Computed values

[r2SCAN+rVV10] SnLa4SbTe2 (P2/m): tellurium 5s occupation number per atom = 1.6, tellurium 5s band centre (filled states only, Fermi level at zero) = -11.92 eV, tellurium 5p occupation number per atom = 4.5, tellurium 5p band centre (filled states only, Fermi level at zero) = -3.68 eV